According to HSE06, AgLiS (F-43m) has an electron band mass of 0.20 m0.
According to r2SCAN, YLa3S8 (P1) has an electron band mass of 0.54 m0.
According to PBEsol, AuCa2P (R3m) (remark: doubtful: the gap is so narrow that the bands may be inverted) has an electron band mass of 0.46 m0.
At the PBEsol level, Sr3BrCl5 (Amm2) shows an electron band mass of 0.55 m0.
At the MS1 level, MgBeZn2O4 (P3m1) shows an electron band mass of 0.33 m0.
According to r2SCAN, SnPb4STe4 (R3m) has an electron band mass of 0.16 m0.
At the r2SCAN+rVV10+SOC level, BiScS3 (P21/m) (remark: doubtful) shows an electron band mass of 0.64 m0.
At the LDA level, Zr2HfS3Se3 (P3m1) shows an electron band mass of 0.56 m0.
According to LDA, ordered LaPtI0.5Br0.5 (C2/m) (remark: doubtful) has an electron band mass of 1.38 m0.
According to OFR2, ordered Al0.8Ga0.2N (Immm) has an electron band mass of 0.53 m0.
At the WC level, AlHgSeI (P3m1) shows an electron band mass of 0.21 m0.
According to r2SCAN, Ag2CuPSe4 (I-4) has an electron band mass of 0.10 m0.
According to rVV10, ScZnAlO4 (R3m) has an electron band mass of 0.39 m0.
At the r2SCAN level, K2SCl4IBr (I4) shows an electron band mass of 0.59 m0.
According to SCAN, AlYN2 (P3m1) has an electron band mass of 0.26 m0.
At the TASK level, GaB2As2Sb (P3m1) shows an electron band mass of 0.15 m0.
At the r2SCAN-L level, Sn3S2Se4 (P3m1) shows an electron band mass of 0.40 m0.
According to r2SCAN+D3(BJ)-ATM, ordered K0.5Na0.5GeH3 (Pm) has an electron band mass of 0.39 m0.
According to PBEsol, Tl5Br3I2 (C2/m) has an electron band mass of 0.26 m0.
At the r2SCAN level, GaIn6P4As3 (R3m) shows an electron band mass of 0.04 m0.
At the WC level, TiNaKRbOF5 (Imm2) (remark: doubtful) shows an electron band mass of 8.77 m0.
According to r2SCAN+D4, ordered Ba3In2As0.5P3.5 (P1) has an electron band mass of 0.43 m0.
At the TASK level, AlAuScLi (F-43m) shows an electron band mass of 0.80 m0.
At the r2SCAN level, ordered In0.4Al0.6P0.6As0.4 (R3m) shows an electron band mass of 0.36 m0.